DFT results

monoclinic zirconium(IV) oxide (No. 14), v_Zr center, charge -1, spin 1/2, about C1 symmetry, nucleus: O with 1 O at 1.31 Å and 2 Zr at 2.20 to 2.39 Å, 1.31 Å from the atom with the most spin / PBEsol on HSE06 geometries (remark: the state is in doubt) / ¹⁷O isotropic hyperfine coupling constant: -15.8 MHz / electron–nuclear dipolar coupling constant T for ¹⁷O (A∥ = A_iso + 2T): -56.4 MHz / ¹⁷O NQCC: -12.9 MHz / local spin population from Voronoi analysis: 0.336 electrons
amorphous 4:1:1 indium-gallium-zinc oxide, In atom (bonded to 5 O; to 6 O without the defect; 2.83 Å from the defect) at an O vacancy holding one H (charge +1; as H on metal; the missing O was bonded to 3 In and 1 Ga; nearest metals In at 2.2 Å, In at 2.3 Å, Zn at 2.8 Å, In at 2.8 Å and Ga at 3.3 Å) / r²SCAN (remark: such values missed their lab check, which had only other elements; a learned potential made the glass) / ¹¹⁵In NMR quadrupolar coupling parameter C_Q: 137 MHz / quadrupolar asymmetry parameter ηQ: 0.56
copper (No. 225), Si-F pair (Si on Cu's site and F on Cu's site), separated by 4.34 Å in a supercell with 108 lattice sites, nominal site-to-site distance 4.37 Å, 1 host atom adjacent to both / r²SCAN (remark: this method missed its lab check on indium's pairs in Cu and Ag) / binding energy of the complex (positive if association is favoured): -0.010 eV
gaseous C6H7 (SMILES [CH2]C1=CC=CC1) / ωB97M-V//ωB97X-D3(BJ) (remark: not checked against measurements) / adiabatic EA: 0.54 eV